According to HISS, the W_Hf–Si_Hf pair in monoclinic HfO2 (spin state with total moment 1 μB for defect charge +1 and 2 μB for defect charge 0, metastable form of the defect at charge 0) (remark: this method missed its lab check) has a (+/0) defect level above the top of the valence band of 4.44 eV and a (+/0) defect level below the bottom of the conduction band of 2.14 eV. At the r2SCAN meta-GGA level, the N_i–Si_Ga pair in wurtzite GaN (global-minimum configuration found for each charge state) (remark: not checked against measurements) shows a (+/0) defect level above the top of the valence band of 1.27 eV, a pressure derivative of the (+1/0) level position above the valence-band maximum of -4 meV/GPa and a pressure coefficient of the energy separation from the (+1/0) level up to the CBM of 40 meV/GPa. At the HSE06 hybrid DFT level, C_Zn in zincblende ZnS (remark: a charge may not be stable; the host's gap may be too narrow) shows a (+/0) defect level above the top of the valence band of 2.10 eV, a (+/0) defect level below the bottom of the conduction band of 1.28 eV, a (0/-) defect level above the top of the valence band of 2.27 eV, a (0/-) defect level below the bottom of the conduction band of 1.11 eV, a (-/2-) defect level above the top of the valence band of 3.25 eV and a (-/2-) defect level below the bottom of the conduction band of 0.13 eV. At the DD-r2SCAN level, the Si_i–As_Si pair in diamond cubic Si (space group Fd-3m, No. 227) (overall spin moment 0 μB when the defect charge is +1, 1 μB when it is 0) (remark: it has rearranged away from the named sites) shows a (+/0) defect level above the top of the valence band of 0.29 eV and a (+/0) defect level below the bottom of the conduction band of 0.86 eV. At the HSE06 on r2SCAN geometries level, an extra Sn atom in phosphosilicate glass with one P to eight Si (averaged over cells with only the lowest-energy site of each counted) (remark: not checked against measurements; the glass is a bond-switching model; charge or spin leaves the guest in some cells; inside a band) shows a (3+/2+) defect level above the top of the valence band of -0.38 eV. At the HSE06 hybrid DFT level, an adatom of Cl on free-standing monolayer WS2 (2H) under 2% biaxial compression (remark: such values missed their lab check) shows a (0/-) defect level above the top of the valence band of 1.27 eV, a (0/-) defect level below the bottom of the conduction band of 1.28 eV and a charge-state transition energy E(0/-1) on the absolute vacuum scale of -4.76 eV. According to HSE06 hybrid DFT, P_Se in MgZn7Se8 (space group F-43m, No. 216) (ordered alloy, 16e Wyckoff site, mixed Zn3Mg1 coordination shell, average bond length 2.47 Å) (remark: a lower state may be missing; the host's gap may be too narrow; not checked against measurements) has a (+/0) defect level above the top of the valence band of 0.20 eV, a (+/0) defect level below the bottom of the conduction band of 2.30 eV, a (0/-) defect level above the top of the valence band of 0.69 eV and a (0/-) defect level below the bottom of the conduction band of 1.81 eV. According to HISS, the V_Si–Sn_Si pair in α-quartz SiO2 (overall spin moment 0 μB when the defect charge is -2, 1 μB when it is -3) (remark: the same atoms are lower as another defect; it has rearranged away from the named sites; one charge is never the lowest (negative U); an unsure charge correction; this method missed its lab check) has a (2-/3-) defect level above the top of the valence band of 7.98 eV and a (2-/3-) defect level below the bottom of the conduction band of 0.99 eV.